Crystal & Symmetry & Functional & Result \\
\hline
YbCu$_{2}$ & Imma, no. 74 & r2SCAN & bulk modulus K 78 GPa \\
LaScAu$_{4}$ & P4/mmm, no. 123 & r2SCAN & CIE L* 73; redness (a*) 0.00; b* -3; C*$_{ab}$ 3 \\
MnHAsO4·H2O & P21 & r2SCAN+U+rVV10 & formation energy per atom -1.4 eV/atom \\
Zr$_{3}$Ir$_{2}$Sn$_{3}$ & P$\bar{6}$2m, no. 189 & r2SCAN & Zr 4d electron count per atom (filled states) 3.1; Zr 4d-band center vs. E$_{F}$ (occupied states) -2.90 eV; Ir 5d electron count per atom (filled states) 8.0; Ir 5d-band center vs. E$_{F}$ (occupied states) -3.24 eV; Sn 5s electron count per atom (filled states) 1.4; Sn 5s-band center vs. E$_{F}$ (occupied states) -8.01 eV \\